Simulation summary

Crystal; Space group; Case; Theory; Remark; Result
MgZnO2; Pmc21, No. 26; point defect Ba_{Zn}, alloy with an ordered atomic arrangement; DD-RSH-CAM; this charge state isn't settled; "minimum Ba–O interatomic distance in charge state +2 2.35 Å; Ba displacement from the ideal lattice site, charge state +2 0.88 Å"
YAG (yttrium aluminium garnet); Ia-3d, No. 230; point defect Ba_{Al}, 24d site, 4-fold O coordination, mean distance 1.77 Å; r2SCAN; this charge state isn't settled; "minimum Ba–O interatomic distance in charge state +3 2.33 Å; Ba displacement from the ideal lattice site, charge state +3 0.58 Å; minimum Ba–O interatomic distance in charge state +1 2.33 Å; Ba displacement from the ideal lattice site, charge state +1 0.71 Å; minimum Ba–O interatomic distance in charge state 0 2.28 Å; Ba displacement from the ideal lattice site, charge state 0 0.32 Å"